Simulation summary

formula, symmetry, theory, result
Sc3RhAg2, Cmmm, r2SCAN, resistivity times mean free path along worst axis 12.8 ×10⁻¹⁶ Ω m²
Ba2RhTiO6, Fm-3m, r2SCAN, field gradient Vzz (Ba) 0.00 ×10²¹ V/m²; field gradient Vzz (Rh) 0.00 ×10²¹ V/m²; field gradient Vzz (Ti) 0.00 ×10²¹ V/m²; field gradient Vzz (O) 9.35 ×10²¹ V/m²; field gradient's asymmetry (O) 0.00; quadrupole coupling size (O) 5.79 MHz
BaMg2PtIn, I4mm, r2SCAN, plasma frequency 4.77 eV; rms Fermi velocity 5.77 ×10⁵ m/s; resistivity times mean free path 13.8 ×10⁻¹⁶ Ω m²; lowest plasma frequency 4.71 eV; highest plasma frequency 4.80 eV; resistivity times mean free path along best axis 12.4 ×10⁻¹⁶ Ω m²
Ca2YCu4Ge4, Immm, r2SCAN, shear modulus 58.7 GPa; Young's modulus 144 GPa; Poisson ratio 0.23; density 6.06 g/cm³; hydrostatic bulk modulus 87.9 GPa; universal anisotropy index 0.05